DFT results

Crystal & System & Method & Remark & Lowest-formation-energy charge state across the whole amorphous InGa$_{3}$Zn$_{2}$O$_{8}$ band gap [e] \\
\hline
interstitial gallium near the interface between amorphous Al$_{2}$O$_{3}$ and the underlying amorphous InGa$_{3}$Zn$_{2}$O$_{8}$ & 1.3 Å into the amorphous InGa3Zn2O8 from interface 1, bonded to 4 O at charge +3, bonded to 1 Ga + 3 O at charge +1 & r2SCAN meta-GGA & one site in one model; shallow levels aren't counted; includes a wider rearrangement of the stack; the defect moves or rebonds away from this site & 3 \\
oxygen vacancy with 2 incorporated hydrogen atoms near the interface of amorphous HfO$_{2}$ on amorphous InGa$_{3}$Zn$_{2}$O$_{8}$ & 1.4 Å into the amorphous InGa3Zn2O8 from interface 1 & HISS & one site in one model; shallow levels aren't counted; the passivant doesn't stay bonded at the defect; includes a wider rearrangement of the stack & 4 \\